Computed values

PBEsol+SOC predicts that SrAsH [P21/m] has a cell volume per atom of 21.4 Å^3/atom. r2SCAN+SOC gives tetragonal ZrIr$_2$Zn [P4/mmm] a cell volume per atom of 15.5 Å^3/atom. rVV10 gives monoclinic BiSAt [P2$_1$/m] (uniaxial [100] strain of +4.5%, laterally clamped) a calculated bandgap energy of 1.13 eV. PET-OMAD-S (machine-learned potential) predicts that orthorhombic ordered Ga$_{0.5}$Al$_{0.5}$BN$_2$ [Amm2] ((001) biaxial strain, ε = -0.8%) has a strain energy of 1.549 meV atom⁻¹ and a mean biaxial stress (tension positive) of -3.834 GPa. r2SCAN predicts that In2Al2PSb3 [P-4m2] has a lattice parameter along the a axis of 4.387 Å, a unit-cell edge length c of 12.41 Å, a theoretical density of 4.726 g/cm^3 and a ⟨d$_{NN}$⟩ of 2.646 Å. vdW-DF-cx gives cubic ZnRh$_2$In [Fm$\bar{3}$m] a density of electronic states g(E) within roughly 0.2 eV on either side of the Fermi level of 0.329 states/eV per atom. GAM predicts that TaNbAs4 [Cm] (+1.5% uniaxial strain along [001]) has a strain energy of 2.398 meV atom⁻¹ and a uniaxial stress (tension positive) of 3.142 GPa. r2SCAN+rVV10 gives CdI2-type HfS$_2$ ([1$\bar{1}$00]–[11$\bar{2}$0] shear strain: +1.5%) a strain energy of 0.975 meV atom⁻¹ and a τ of 0.931 GPa. r2SCAN gives cubic Sr$_6$AlFeO$_2$ [Fm$\bar{3}$m] a largest single-site spin moment (m$_{max}$) of 2.767 Bohr magnetons. PBEsol gives monoclinic Rb$_2$HgBr$_3$Cl [Cm] an E$_{form}$ of -1.35 eV/atom. PBEsol gives cubic ScAlF$_6$ [Fm$\bar{3}$m] (keeping the YAlF$_6$ lattice) a wavenumber of the lowest-lying optical phonon at the Brillouin zone centre (negative if imaginary) of 116.7 cm-1, a mean clamped-ion dielectric constant of 2.084, a direction-averaged n(0) of 1.444 and a birefringence Δn (n$_e$ − n$_o$) of 0.000. HSE06 predicts that tetragonal LiInS$_2$ [I4/mcm] has an electron band mass of 0.27 m_0. HISS predicts that triclinic ordered Al$_{0.25}$In$_{0.75}$P$_{0.5}$As$_{0.25}$Sb$_{0.25}$ [P1] has a cell volume per atom of 26.5 Å^3/atom. HSE06 predicts that tetragonal Mg$_3$Sc$_4$Ta [P4/mmm] has a density of electronic states g(E) within roughly 0.2 eV on either side of the Fermi level of 0.626 states/eV per atom. PBEsol predicts that tetragonal ordered Sn$_{0.25}$Si$_{0.75}$ [P$\bar{4}$m2] (+1.5% [100] uniaxial strain) has a cell volume per atom of 23.4 Å^3/atom. LDA predicts that CsRbMg2P2 [P4mm] has an E$_{form}$ of -0.76 eV/atom.